Computed values

Within LDA, perovskite-structured GdScO3 ((001) film at -2% biaxial strain, space group P21/m, pseudocubic axes a ≤ b, single domain at 0 K and fixed strain) (remark: not checked against measurements) is found to have a ΔD/(ε0 ΔE) normal to the film between E = ±1 MV/cm of 26.7, an out-of-plane ΔP at 1 MV/cm of 2.28 μC/cm2 and a capacitive energy density at 1 MV/cm (E ⊥ film plane) of 1.13 J/cm³.

Within r2SCAN+rVV10 with PBEsol's Born charges and ε∞, rutile TiO2 with 2 La for Ti and 2 F for O in 8 formula units (lowest arrangement found, stress-free, space group P1, the ideal rutile cell's axes a ≤ b, single domain at 0 K and fixed strain) (remark: this method missed its lab check; the rutile cell is partly reconstructed; undoped rutile TiO2 comes out much too soft) is found to have a dielectric constant along c between fields of ±1 MV/cm of 47.4, a field-induced polarization at 1 MV/cm along c (stiffer field polarity) of 3.92 μC/cm2, an energy storage density at 1 MV/cm in the stiffer direction along the c axis of 1.93 J/cm³, a P(1 MV/cm) − P(0) along c in the softer sense of 4.29 μC/cm2 and a U_stored (E = 1 MV/cm, E ∥ c, softer polarity) of 2.17 J/cm³.

Within r2SCAN+rVV10 with PBEsol's Born charges and ε∞, SrHfO3 perovskite with 1 Mg on Hf sites and 1 oxygen vacancy per 8 f.u. (lowest arrangement found, stress-free, space group P1, pseudocubic axes a ≤ b ≤ c, single domain at 0 K and fixed strain) (remark: not checked against measurements) is found to have a differential permittivity along a averaged over fields from −1 to +1 MV/cm of 27.2, a P(1 MV/cm) − P(0) along a in the stiffer sense of 2.31 μC/cm2, an energy storage density (ESD) at 1 MV/cm in the stiffer of the ±a directions of 1.15 J/cm³, a field-induced polarization along a at 1 MV/cm (softer sense) of 2.32 μC/cm2 and a volumetric energy density on charging to 1 MV cm⁻¹ in the dielectrically softer sense along a of 1.17 J/cm³.

Within PBEsol, (Ga, W) co-doped anatase TiO2 (2 Ga_Ti + 1 W_Ti in 16 f.u.) (lowest arrangement found, stress-free, space group P-4m2, the ideal anatase cell's axes a ≤ b, single domain at 0 K and fixed strain) (remark: the same calculation in r2SCAN+rVV10 missed its lab check) is found to have a dielectric constant along b between fields of ±1 MV/cm of 51.2, a field-induced polarization along b at 1 MV/cm of 4.44 μC/cm2 and a charged energy density for a b-axis field of 1 MV/cm of 2.20 J/cm³.

the Ruddlesden-Popper form of Sr2TiO4 ((001) film at +2% biaxial strain, space group I4/mmm, the ideal Ruddlesden-Popper cell's axes a ≤ b, single domain at 0 K and fixed strain) was studied in r2SCAN+rVV10 with PBEsol's Born charges and ε∞ (remark: this method missed its lab check; functionals disagree on whether it's polar), where its ΔD/(ε0 ΔE) normal to the film between E = ±1 MV/cm equals 17.2, its out-of-plane ΔP at 1 MV/cm equals 1.44 μC/cm2 and its capacitive energy density at 1 MV/cm (E ⊥ film plane) equals 0.72 J/cm³.

Within r2SCAN+rVV10 with PBEsol's Born charges and ε∞, NaCl-type MgO with 2 Be substituted for Mg per 16 formula units (one quasi-random cell, (111) film clamped to the lattice of VN, space group P1, pseudocubic axes a ≤ b ≤ c, single domain at 0 K and fixed strain) (remark: not checked against measurements; r2SCAN+rVV10 misses the rise in permittivity seen in real (Be,Mg)O films) is found to have a ΔD/(ε0 ΔE) normal to the film between E = ±1 MV/cm of 9.22, an out-of-plane ΔP at 1 MV/cm of 0.73 μC/cm2 and a capacitive energy density at 1 MV/cm (E ⊥ film plane) of 0.36 J/cm³.

Within LDA, (Ba, Ta) co-doped anatase TiO2 (1 Ba_Ti + 2 Ta_Ti in 8 f.u.) (lowest arrangement found, stress-free, space group P2, the ideal anatase cell's axes a ≤ b, single domain at 0 K and fixed strain) (remark: the same calculation in r2SCAN+rVV10 missed its lab check) is found to have a dielectric constant along b between fields of ±1 MV/cm of 35.8, an electric-field-induced polarisation at 1 MV/cm along the stiffer of +b and −b of 3.02 μC/cm2, a dielectric energy density at 1 MV/cm applied in the less easily polarised sense of the b axis of 1.50 J/cm³, an induced polarization ΔP at E = 1 MV/cm in the more polarizable sense of b of 3.14 μC/cm2 and an energy-storage density W at E = 1 MV/cm (E ∥ b, softer polarity) of 1.58 J/cm³.

rutile TiO2 ((110) film at +3% biaxial strain, space group Ima2, the ideal rutile cell's axes a ≤ b, single domain at 0 K and fixed strain) was studied in PBEsol (remark: the same calculation in r2SCAN+rVV10 missed its lab check; the cell is polar, so this may be a frozen ferroelectric's response; undoped rutile TiO2 comes out much too soft), where its ΔD/(ε0 ΔE) normal to the film between E = ±1 MV/cm equals 106, its out-of-plane ΔP at 1 MV/cm equals 9.29 μC/cm2 and its capacitive energy density at 1 MV/cm (E ⊥ film plane) equals 4.56 J/cm³.

Within r2SCAN+rVV10 with PBEsol's Born charges and ε∞, a (001) superlattice of rutile TiO2 and GeO2 (5 and 1 cation planes in turn, stress-free, space group C2/m, the ideal rutile cell's axes a ≤ b, single domain at 0 K and fixed strain) (remark: this method missed its lab check; undoped rutile TiO2 comes out much too soft) is found to have a secant permittivity along the layer normal between ±1 MV/cm of 131, a polarization change ΔP⊥ under 1 MV/cm applied normal to the layers of 11.53 μC/cm2 and a Wst (1 MV/cm, E ⊥ layers) of 5.50 J/cm³.

Within PBEsol, Ruddlesden-Popper Sr4Ti3O10 with 1 Sn for Ti in 2 formula units (stress-free, space group C2/m, the ideal Ruddlesden-Popper cell's axes a ≤ b, single domain at 0 K and fixed strain) (remark: the same calculation in r2SCAN+rVV10 missed its lab check) is found to have a dielectric constant along b between fields of ±1 MV/cm of 110, a field-induced polarization along b at 1 MV/cm of 9.67 μC/cm2 and a charged energy density for a b-axis field of 1 MV/cm of 4.21 J/cm³.

TiO2 in the rutile structure with Sc on 2 of the Ti sites and 1 O site left vacant in 8 formula units (lowest arrangement found, (001) film at 0% biaxial strain, space group Imm2, the ideal rutile cell's axes a ≤ b, single domain at 0 K and fixed strain) was studied in r2SCAN+rVV10 with PBEsol's Born charges and ε∞ (remark: this method missed its lab check; undoped rutile TiO2 comes out much too soft), where its ΔD/(ε0 ΔE) normal to the film between E = ±1 MV/cm equals 39.2, its out-of-plane ΔP at 1 MV/cm equals 3.38 μC/cm2 and its capacitive energy density at 1 MV/cm (E ⊥ film plane) equals 1.69 J/cm³.

Within r2SCAN+rVV10 with PBEsol's Born charges and ε∞, Ruddlesden-Popper Sr3Ti2O7 with 2 Pb for Sr in 2 formula units (lowest arrangement found, stress-free, space group P-1, the ideal Ruddlesden-Popper cell's axes a ≤ b, single domain at 0 K and fixed strain) (remark: this method missed its lab check) is found to have a differential permittivity along a averaged over fields from −1 to +1 MV/cm of 120, an induced polarization along the a axis at E = 1 MV/cm of 10.58 μC/cm2 and a dielectric energy density under a field of 1 MV/cm applied along a of 4.84 J/cm³.

Within LDA, perovskite-structured GdAlO3 (stress-free, space group Pnma, pseudocubic axes a ≤ b ≤ c, single domain at 0 K and fixed strain) (remark: not checked against measurements) is found to have a dielectric constant along c between fields of ±1 MV/cm of 17.0, a P_ind along c (E = 1 MV/cm) of 1.42 μC/cm2 and an energy-storage density W at E = 1 MV/cm (E ∥ c) of 0.71 J/cm³.

Within LDA, anatase TiO2 with 1 In for Ti and 1 interstitial H in 8 formula units (lowest arrangement found, stress-free, space group Cm, the ideal anatase cell's axes a ≤ b, single domain at 0 K and fixed strain) (remark: the same calculation in r2SCAN+rVV10 missed its lab check) is found to have a differential permittivity along a averaged over fields from −1 to +1 MV/cm of 59.8, a P(1 MV/cm) − P(0) along a in the stiffer sense of 5.15 μC/cm2, an energy storage density (ESD) at 1 MV/cm in the stiffer of the ±a directions of 2.52 J/cm³, a field-induced polarization along a at 1 MV/cm (softer sense) of 5.26 μC/cm2 and a volumetric energy density on charging to 1 MV cm⁻¹ in the dielectrically softer sense along a of 2.61 J/cm³.

anatase TiO2 with 1 Y for Ti and 1 Cl for O in 8 formula units (lowest arrangement found, stress-free, space group P1, the ideal anatase cell's axes a ≤ b, single domain at 0 K and fixed strain) was studied in PBEsol (remark: the same calculation in r2SCAN+rVV10 missed its lab check; functionals give different space groups; seems to include a switch that may be irreversible; the cell is polar, so this may be a frozen ferroelectric's response), where its dielectric constant along b between fields of ±1 MV/cm equals 96.9, its electric-field-induced polarisation at 1 MV/cm along the stiffer of +b and −b equals 5.00 μC/cm2, its dielectric energy density at 1 MV/cm applied in the less easily polarised sense of the b axis equals 2.13 J/cm³, its induced polarization ΔP at E = 1 MV/cm in the more polarizable sense of b equals 11.99 μC/cm2 and its energy-storage density W at E = 1 MV/cm (E ∥ b, softer polarity) equals 2.12 J/cm³.

perovskite-structured SrHfO3 ((001) film at -3% biaxial strain, space group I4/mcm, pseudocubic axes a ≤ b, single domain at 0 K and fixed strain) was studied in r2SCAN+rVV10 with PBEsol's Born charges and ε∞ (remark: not checked against measurements), where its ΔD/(ε0 ΔE) normal to the film between E = ±1 MV/cm equals 27.6, its out-of-plane ΔP at 1 MV/cm equals 2.36 μC/cm2 and its capacitive energy density at 1 MV/cm (E ⊥ film plane) equals 1.17 J/cm³.

Within LDA, rutile-type TiO2 with 1 Sn substituted for Ti per 8 formula units ((110) film clamped to the lattice of RuO2, space group C2/m, the ideal rutile cell's axes a ≤ b, single domain at 0 K and fixed strain) (remark: the same calculation in r2SCAN+rVV10 missed its lab check; functionals disagree on whether it's polar; undoped rutile TiO2 comes out much too soft) is found to have a ΔD/(ε0 ΔE) normal to the film between E = ±1 MV/cm of 302, an out-of-plane ΔP at 1 MV/cm of 26.67 μC/cm2 and a capacitive energy density at 1 MV/cm (E ⊥ film plane) of 9.30 J/cm³.

Within r2SCAN+rVV10 with PBEsol's Born charges and ε∞, rutile TiO2 with 3 Ga for Ti and 3 Ta for Ti in 8 formula units (one quasi-random cell, stress-free, space group Imm2, the ideal rutile cell's axes a ≤ b, single domain at 0 K and fixed strain) (remark: this method missed its lab check; undoped rutile TiO2 comes out much too soft) is found to have a dielectric constant along b between fields of ±1 MV/cm of 52.4, a field-induced polarization along b at 1 MV/cm of 4.55 μC/cm2 and a charged energy density for a b-axis field of 1 MV/cm of 2.24 J/cm³.

perovskite LaScO3 ((110) film at 0% biaxial strain, space group P-1, pseudocubic axes a ≤ b, single domain at 0 K and fixed strain) was studied in r2SCAN+rVV10 with PBEsol's Born charges and ε∞ (remark: not checked against measurements), where its ΔD/(ε0 ΔE) normal to the film between E = ±1 MV/cm equals 29.9, its out-of-plane ΔP at 1 MV/cm equals 2.56 μC/cm2 and its capacitive energy density at 1 MV/cm (E ⊥ film plane) equals 1.27 J/cm³.

Within LDA, anatase TiO2 co-doped with 2 Y on Ti and 2 Cl on O sites per 8 formula units (lowest arrangement found, stress-free, space group P-1, the ideal anatase cell's axes a ≤ b, single domain at 0 K and fixed strain) (remark: the same calculation in r2SCAN+rVV10 missed its lab check; functionals give different forms of the anatase cell) is found to have a dielectric constant along b between fields of ±1 MV/cm of 41.6, a field-induced polarization along b at 1 MV/cm of 3.59 μC/cm2 and a charged energy density for a b-axis field of 1 MV/cm of 1.79 J/cm³.

Within r2SCAN+rVV10 with PBEsol's Born charges and ε∞, rutile-type TiO2 with 1 Zr substituted for Ti per 8 formula units ((001) film at -2% biaxial strain, space group C2/m, the ideal rutile cell's axes a ≤ b, single domain at 0 K and fixed strain) (remark: this method missed its lab check; functionals disagree on whether it's polar; undoped rutile TiO2 comes out much too soft) is found to have a ΔD/(ε0 ΔE) normal to the film between E = ±1 MV/cm of 227, an out-of-plane ΔP at 1 MV/cm of 19.97 μC/cm2 and a capacitive energy density at 1 MV/cm (E ⊥ film plane) of 8.61 J/cm³.

perovskite-structured CaTiO3 ((001) film at +2% biaxial strain, space group Pmn21, pseudocubic axes a ≤ b, single domain at 0 K and fixed strain) was studied in LDA (remark: the same calculation in r2SCAN+rVV10 missed its lab check; the cell is polar, so this may be a frozen ferroelectric's response; r2SCAN+rVV10 overestimates undoped CaTiO3's permittivity), where its ΔD/(ε0 ΔE) normal to the film between E = ±1 MV/cm equals 71.4, its out-of-plane ΔP at 1 MV/cm equals 6.23 μC/cm2 and its capacitive energy density at 1 MV/cm (E ⊥ film plane) equals 3.07 J/cm³.

the Ruddlesden-Popper form of Ca2ZrO4 ((001) film at -2% biaxial strain, space group Pbca, the ideal Ruddlesden-Popper cell's axes a ≤ b, single domain at 0 K and fixed strain) was studied in PBEsol (remark: not checked against measurements), where its ΔD/(ε0 ΔE) normal to the film between E = ±1 MV/cm equals 16.7, its out-of-plane ΔP at 1 MV/cm equals 1.39 μC/cm2 and its capacitive energy density at 1 MV/cm (E ⊥ film plane) equals 0.69 J/cm³.

perovskite CaTiO3 with 1 Sc for Ti and 1 Ta for Ti in 8 formula units (lowest arrangement found, stress-free, space group P1, pseudocubic axes a ≤ b ≤ c, single domain at 0 K and fixed strain) was studied in LDA (remark: the same calculation in r2SCAN+rVV10 missed its lab check; seems to include a switch that may be irreversible; the cell is polar, so this may be a frozen ferroelectric's response; r2SCAN+rVV10 overestimates undoped CaTiO3's permittivity), where its dielectric constant along b between fields of ±1 MV/cm equals 126, its electric-field-induced polarisation at 1 MV/cm along the stiffer of +b and −b equals 8.39 μC/cm2, its dielectric energy density at 1 MV/cm applied in the less easily polarised sense of the b axis equals 3.53 J/cm³, its induced polarization ΔP at E = 1 MV/cm in the more polarizable sense of b equals 13.75 μC/cm2 and its energy-storage density W at E = 1 MV/cm (E ∥ b, softer polarity) equals 3.49 J/cm³.